Calculated properties

BaPdAgZn in R3m / OFR2 (remark: doubtful: it includes the strain energy of another functional's geometry) / heat of formation: -0.39 eV atom⁻¹
Cu3Sn in P6_3/mmc, W_Sn, x_W = 25% / r2SCAN meta-GGA / lattice constant a: 5.391 angstrom / unit-cell parameter c: 4.330 angstrom / doped-site bond distance d_avg, averaged over the 12 nearest neighbours: 2.673 angstrom / change in average atomic volume: -3.010 %
La6Ga2NO in Fm-3m, neutral Ga vacancy, 30-atom cell, from the pure elements / HSE06 hybrid DFT (remark: doubtful: it includes the strain energy of another functional's geometry) / energy of formation: 3.63 eV
zirconium disulphide in R-3m / SevenNet-l3i5+D3(BJ) (machine-learned potential) / mean atomic volume: 22.4 A^3/atom
Pt2Ge in P31m / r2SCAN meta-GGA / DOS within ~0.4 eV of EF: 0.196 states/eV per atom
HfPtS2Se2 in P-3m1, Sb substituting for Se, 1 in 8 / r2SCAN+rVV10 / lattice constant a: 3.659 angstrom / unit-cell parameter c: 11.77 angstrom / doped-site bond distance d_avg, averaged over the 3 nearest neighbours: 2.647 angstrom / change in average atomic volume: 1.622 %
Ti2TaNbN4 in I4/mmm, (100) slab, 8.6 Å thick layer / HSEsol / work function φ: 2.89 eV
Zr3Nb3C2N4 in P4mm, Pb substituting for Nb (site 1 of 3), 1 in 12 / HSEsol / DOS within ~0.4 eV of EF: 0.277 states/eV per atom
Ba4Ir2CuAu in Pm / PET-OMat-S (machine-learned potential) / energy of mixing ΔE_mix (reference states: Ba2IrCu and Ba2IrAu, both in space group R3m): 8.641 meV per atom
CaZnO2 in P3_121, (10-10) slab, 6.3 Å thick layer / EV93 / EA: 2.13 eV
Tl5Br4I in I4/mmm / PET-MAD-S 1.6 (machine-learned potential) / mean atomic volume: 38.5 A^3/atom
NiTi in Pnma, (100) slab, 10.2 Å thick layer / r2SCAN meta-GGA / work function φ: 3.20 eV